First-principles data

orthorhombic Bi$_{2}$PtCa$_{3}$ in Pnma, orthorhombic / r2SCAN+rVV10 / ⟨V$_{Bader}$⟩(Ca): 15.5 Å³ / ⟨V$_{Bader}$⟩(Pt): 31.5 Å³ / ⟨V$_{Bader}$⟩(Bi): 46.8 Å³
rhombohedral AgV$_{2}$P$_{3}$O$_{12}$ in R$\bar{3}$c, rhombohedral / r2SCAN+U / ⟨V$_{Bader}$⟩(Ag): 20.6 Å³ / ⟨V$_{Bader}$⟩(V): 6.7 Å³ / ⟨V$_{Bader}$⟩(P): 2.8 Å³ / ⟨V$_{Bader}$⟩(O): 15.0 Å³
Nb3Te in Pm-3n / DFT-r2SCAN / ⟨V$_{Bader}$⟩(Nb): 16.6 Å³ / ⟨V$_{Bader}$⟩(Te): 23.5 Å³
Zr2CuGa2 in P4/mbm / DFT-r2SCAN / ⟨V$_{Bader}$⟩(Zr): 16.0 Å³ / ⟨V$_{Bader}$⟩(Cu): 17.8 Å³ / ⟨V$_{Bader}$⟩(Ga): 19.0 Å³
hexagonal InZn$_{3}$Zr$_{5}$ in P6$_{3}$/mcm, hexagonal / DFT-r2SCAN / ⟨V$_{Bader}$⟩(Zr): 18.1 Å³ / ⟨V$_{Bader}$⟩(Zn): 21.5 Å³ / ⟨V$_{Bader}$⟩(In): 24.3 Å³
orthorhombic Al$_{2}$GaAgLa in Imm2, orthorhombic / DFT-r2SCAN / ⟨V$_{Bader}$⟩(La): 23.3 Å³ / ⟨V$_{Bader}$⟩(Ag): 24.2 Å³ / ⟨V$_{Bader}$⟩(Ga): 24.9 Å³ / ⟨V$_{Bader}$⟩(Al): 15.7 Å³
hexagonal Ta$_{3}$AsSe$_{3}$ in P6$_{3}$/m, hexagonal / DFT-r2SCAN / ⟨V$_{Bader}$⟩(Ta): 14.4 Å³ / ⟨V$_{Bader}$⟩(As): 20.6 Å³ / ⟨V$_{Bader}$⟩(Se): 26.6 Å³
orthorhombic tin monoxide in Pca2$_{1}$, orthorhombic / r2SCAN+rVV10 / ⟨V$_{Bader}$⟩(Sn): 24.1 Å³ / ⟨V$_{Bader}$⟩(O): 13.9 Å³
tetragonal Al$_{16}$Pt$_{3}$Sc$_{4}$ in P4/mmm, tetragonal / DFT-r2SCAN / ⟨V$_{Bader}$⟩(Sc): 12.1 Å³ / ⟨V$_{Bader}$⟩(Pt): 38.0 Å³ / ⟨V$_{Bader}$⟩(Al): 14.7 Å³
monoclinic CeRbP$_{2}$S$_{6}$ in P2$_{1}$/c, monoclinic / r2SCAN+rVV10 / ⟨V$_{Bader}$⟩(Rb): 27.4 Å³ / ⟨V$_{Bader}$⟩(Ce): 20.2 Å³ / ⟨V$_{Bader}$⟩(P): 10.6 Å³ / ⟨V$_{Bader}$⟩(S): 29.6 Å³
hexagonal CuBaP in P6$_{3}$/mmc, hexagonal / DFT-r2SCAN / ⟨V$_{Bader}$⟩(Ba): 25.9 Å³ / ⟨V$_{Bader}$⟩(Cu): 17.2 Å³ / ⟨V$_{Bader}$⟩(P): 26.7 Å³
orthorhombic AlZn$_{2}$Sr$_{3}$ in Pnma, orthorhombic / DFT-r2SCAN / ⟨V$_{Bader}$⟩(Sr): 25.2 Å³ / ⟨V$_{Bader}$⟩(Zn): 44.4 Å³ / ⟨V$_{Bader}$⟩(Al): 32.0 Å³
cubic Zn$_{2}$PtPd in Fm$\bar{3}$m, cubic / DFT-r2SCAN / ⟨V$_{Bader}$⟩(Pd): 15.9 Å³ / ⟨V$_{Bader}$⟩(Pt): 19.2 Å³ / ⟨V$_{Bader}$⟩(Zn): 10.5 Å³
monoclinic SnK$_{2}$Cl$_{4}$F$_{2}$ in C2/m, monoclinic / r2SCAN+rVV10 / ⟨V$_{Bader}$⟩(K): 20.6 Å³ / ⟨V$_{Bader}$⟩(Sn): 11.1 Å³ / ⟨V$_{Bader}$⟩(Cl): 31.5 Å³ / ⟨V$_{Bader}$⟩(F): 17.2 Å³
monoclinic PuYCs$_{2}$S$_{4}$ in P2/m, monoclinic / r2SCAN+rVV10 / ⟨V$_{Bader}$⟩(Cs): 35.6 Å³ / ⟨V$_{Bader}$⟩(Y): 14.9 Å³ / ⟨V$_{Bader}$⟩(Pu): 20.8 Å³ / ⟨V$_{Bader}$⟩(S): 32.1 Å³
Ca7NbSi2N9 in P21/m / DFT-r2SCAN / ⟨V$_{Bader}$⟩(Ca): 12.5 Å³ / ⟨V$_{Bader}$⟩(Nb): 11.8 Å³ / ⟨V$_{Bader}$⟩(Si): 3.4 Å³ / ⟨V$_{Bader}$⟩(N): 17.9 Å³
monoclinic Pb$_{3}$Se$_{2}$I$_{2}$ in C2/m, monoclinic / r2SCAN+rVV10 / ⟨V$_{Bader}$⟩(Pb): 26.7 Å³ / ⟨V$_{Bader}$⟩(Se): 35.3 Å³ / ⟨V$_{Bader}$⟩(I): 49.0 Å³
hexagonal GaCo$_{4}$La in P$\bar{6}$m2, hexagonal / DFT-r2SCAN / ⟨V$_{Bader}$⟩(La): 20.2 Å³ / ⟨V$_{Bader}$⟩(Co): 14.1 Å³ / ⟨V$_{Bader}$⟩(Ga): 14.4 Å³
triclinic C$_{30}$H$_{44}$S$_{4}$ in P$\bar{1}$, triclinic / r2SCAN+rVV10 / ⟨V$_{Bader}$⟩(C): 8.9 Å³ / ⟨V$_{Bader}$⟩(H): 6.8 Å³ / ⟨V$_{Bader}$⟩(S): 25.3 Å³
trigonal MoTiAs$_{2}$ in P$\bar{3}$m1, trigonal / DFT-r2SCAN / ⟨V$_{Bader}$⟩(Ti): 10.4 Å³ / ⟨V$_{Bader}$⟩(Mo): 14.8 Å³ / ⟨V$_{Bader}$⟩(As): 20.3 Å³
monoclinic ordered AgTe$_{0.5}$Se$_{0.5}$S in Cc, monoclinic / DFT-r2SCAN / ⟨V$_{Bader}$⟩(Ag): 21.8 Å³ / ⟨V$_{Bader}$⟩(Te): 24.6 Å³ / ⟨V$_{Bader}$⟩(Se): 27.8 Å³ / ⟨V$_{Bader}$⟩(S): 25.4 Å³
hexagonal Mg$_{17}$Sr$_{2}$ in P6$_{3}$/mmc, hexagonal / DFT-r2SCAN / ⟨V$_{Bader}$⟩(Sr): 23.8 Å³ / ⟨V$_{Bader}$⟩(Mg): 21.9 Å³
hexagonal Laves phase Be$_{2}$V / DFT-r2SCAN / ⟨V$_{Bader}$⟩(V): 11.7 Å³ / ⟨V$_{Bader}$⟩(Be): 7.6 Å³
rhombohedral Fe$_{7}$Y$_{2}$ in R$\bar{3}$m, rhombohedral / DFT-r2SCAN / ⟨V$_{Bader}$⟩(Y): 15.1 Å³ / ⟨V$_{Bader}$⟩(Fe): 15.6 Å³